compound	space group	case	functional	remark	result
magnesium titanium trioxide	#160	-	DFT (PBEsol)	-	direction-averaged hole mass mh (harmonic mean) 1.458 m0
MgSe8Y4Zn	#216	under 1 GPa pressure	DFT (PBE)	-	direction-averaged hole mass mh (harmonic mean) 0.414 m0
AsH3Mg3	#221	-	DFT (PBEsol)	-	direction-averaged hole mass mh (harmonic mean) 0.648 m0; Hill shear modulus 34.99 GPa; modulus of elasticity (Hill average) 84.93 GPa; C11 109.5 GPa; C12 19.41 GPa
In2PAs	Pm	-	RPBE+D3	doubtful: the gap is so narrow that the bands may be inverted	direction-averaged hole mass mh (harmonic mean) 0.059 m0
RbNaTiF6	F-43m	-	DFT (PBE)	doubtful	direction-averaged hole mass mh (harmonic mean) 5.521 m0
calcite CaCO3	R-3c	-	r2SCAN meta-GGA	-	direction-averaged hole mass mh (harmonic mean) 2.666 m0
GeSi7C8	R3m	-	r2SCAN meta-GGA	-	direction-averaged hole mass mh (harmonic mean) 0.594 m0
Ge3HfO8	#71	+1.5% [010] uniaxial strain	DFT (PBEsol)	-	direction-averaged hole mass mh (harmonic mean) 1.540 m0; energy relative to the unstrained structure 2.165 meV atom⁻¹; tension-positive uniaxial stress 4.848 GPa